DFT results

1. FeCuBr2Cl2 [P1, No. 1]: r2SCAN+U+rVV10 EFG V_zz (Cu) -1.39 ×10²¹ V/m², electric field gradient asymmetry η at the copper nucleus 0.11, unsigned quadrupole coupling constant (QCC) of Cu 7.41 MHz, highest Cu NQR frequency 3.71 MHz, EFG V_zz (Fe) 1.32 ×10²¹ V/m², electric field gradient asymmetry η at the iron nucleus 0.15
2. Zn6PtRhBa2 [Fm-3m, No. 225]: r²SCAN unscreened plasma frequency 3.38 eV, Fermi-surface rms average of v_F 6.86 ×10⁵ m/s, ρλ 31.7 ×10⁻¹⁶ Ω m²
3. Y6AuSe2S3 [C2/m]: r²SCAN reflectivity (450 nm) 38 %, reflectivity (550 nm) 51 %, reflectivity (633 nm) 58 %, reflectivity (650 nm) 58 %
4. NiPr3 [Pnma, No. 62]: r²SCAN DOS(E_F) 0.93 per eV per atom